{"formula": "Mo", "sg": "Im-3m, No. 229", "case": "copper replacing molybdenum at the 71-degree mixed (1/2)⟨111⟩ dislocation, b = 1/2⟨111⟩, line direction ⟨111⟩, slip plane (110), defect spacing of 8.1 Å along the line", "xc": "PBEsol", "remark": "the same calculation in r2SCAN missed its lab check in other metals", "binding energy to the dislocation (positive = attractive) [eV]": 1.03}
{"formula": "Nb", "sg": "Im-3m, No. 229", "case": "Nb-site Ag impurity at the edge dislocation (b = 1/2⟨111⟩), b = 1/2⟨111⟩, line direction ⟨112⟩, slip plane (110), defect spacing of 8.0 Å along the line", "xc": "PBEsol", "remark": "the same calculation in r2SCAN missed its lab check in other metals", "binding energy to the dislocation (positive = attractive) [eV]": 0.07}
{"formula": "Si", "sg": "Fd-3m, No. 227", "case": "B interstitial at the perfect 60° dislocation, Burgers vector 1/2⟨110⟩, line along ⟨110⟩, glide plane (111), core structure: glide set, with a 5/7 ring and its core atoms paired along the line, one defect per 15.4 Å of line", "xc": "r2SCAN", "remark": "this method missed its lab check", "Eb to the dislocation (Eb > 0 attractive), EF − E_VBM = 0.21 eV [eV]": 1.95, "Eb to the dislocation (Eb > 0 attractive), EF − E_VBM = 0.34 eV [eV]": 2.21}
{"formula": "W", "sg": "Im-3m, No. 229", "case": "substitutional Ag on the W site at the 1/2⟨111⟩ screw dislocation, b = 1/2⟨111⟩, line direction ⟨111⟩, defect spacing of 8.2 Å along the line", "xc": "r²SCAN on PBEsol geometries", "remark": "this method missed its lab check", "binding energy to the dislocation (positive = attractive) [eV]": 1.07}
{"formula": "Cu", "sg": "Fm-3m, No. 225", "case": "Cu-site Os impurity at the edge dislocation (b = 1/2⟨110⟩), b = 1/2⟨110⟩, line direction ⟨112⟩, slip plane (111), defect spacing of 8.7 Å along the line", "xc": "RPBE on PBEsol geometries", "remark": "the same calculation in r2SCAN missed its lab check", "binding energy to the dislocation (positive = attractive) [eV]": -0.04}
{"formula": "GaN", "sg": "P63mc, No. 186", "case": "Mg substituting for Ga at a c-type threading screw dislocation (TSD), [0001] Burgers vector, [0001] line, energetically preferred core among those found, defect–defect distance along the line 10.4 Å", "xc": "r2SCAN", "remark": "this method missed its lab check in Si", "Eb to the dislocation (Eb > 0 attractive), EF − E_VBM = 1.02 eV [eV]": 0.96, "Eb to the dislocation (Eb > 0 attractive), EF − E_VBM = 2.25 eV [eV]": 0.70}
{"formula": "Al", "sg": "Fm-3m", "case": "Cr on Al's site at the 1/2⟨110⟩ edge dislocation, Burgers vector 1/2⟨110⟩, line along ⟨112⟩, glide plane (111), one defect per 9.8 Å of line", "xc": "PBEsol", "remark": "the same calculation in r2SCAN missed its lab check", "binding energy to the dislocation (positive = attractive) [eV]": 0.09}
{"formula": "Ru", "sg": "P63/mmc, No. 194", "case": "Ru-site Al at an ⟨a⟩ edge dislocation of the prismatic slip system, b = 1/3⟨11-20⟩, line direction [0001], slip plane (1-100), one defect per 8.5 Å of dislocation line", "xc": "r²SCAN on PBEsol geometries", "remark": "this method missed its lab check in other metals", "binding energy to the dislocation (positive = attractive) [eV]": 1.04}
{"formula": "SiC", "sg": "F-43m, No. 216", "case": "Al substituting for Si at the C core of the Lomer edge dislocation, Burgers vector 1/2⟨110⟩, line along ⟨110⟩, glide plane (001), core structure: 5/7 ring, one defect per 12.3 Å of line", "xc": "r2SCAN", "remark": "this method missed its lab check in Si; the crystal between the cell's cores is strongly sheared", "Eb to the dislocation (Eb > 0 attractive), EF − E_VBM = 0.34 eV [eV]": 1.22, "Eb to the dislocation (Eb > 0 attractive), EF − E_VBM = 1.66 eV [eV]": 1.22}
{"formula": "GaAs", "sg": "F-43m, No. 216", "case": "Mn substituting for Ga at the Ga core of a 90° Shockley partial, Burgers vector 1/6⟨112⟩, line along ⟨110⟩, glide plane (111), core structure: glide set, with the double-period reconstruction, one defect per 16.0 Å of line", "xc": "r2SCAN", "remark": "this method missed its lab check in Si; includes the potential of a charged line, which depends on the cell", "defect–dislocation interaction energy at EF = Eg/2 above the VBM, attraction counted as positive, charge +1 at the core and -1 in bulk [eV]": 0.19, "Eb to the dislocation (q = +1, Eb > 0 attractive) [eV]": 1.06, "Eb to the dislocation (q = -1, Eb > 0 attractive) [eV]": 0.16}
{"formula": "Rh", "sg": "Fm-3m, No. 225", "case": "Rh-site Mg impurity at the edge dislocation (b = 1/2⟨110⟩), b = 1/2⟨110⟩, line direction ⟨112⟩, slip plane (111), defect spacing of 9.3 Å along the line", "xc": "PBEsol", "remark": "the same calculation in r2SCAN missed its lab check in other metals", "binding energy to the dislocation (positive = attractive) [eV]": 0.53}
{"formula": "Ge", "sg": "Fd-3m, No. 227", "case": "Sn substituting for Ge at an undissociated screw dislocation, Burgers vector 1/2⟨110⟩, line along ⟨110⟩, core structure: glide set, reconstructed with a double period, one defect per 16.1 Å of line", "xc": "HSE06 on r²SCAN geometries", "remark": "the same calculation in r2SCAN missed its lab check in Si; an electronic state is unsure", "Eb to the dislocation (Eb > 0 attractive), EF − E_VBM = 0.17 eV [eV]": 0.21, "Eb to the dislocation (Eb > 0 attractive), EF − E_VBM = 0.42 eV [eV]": 0.21}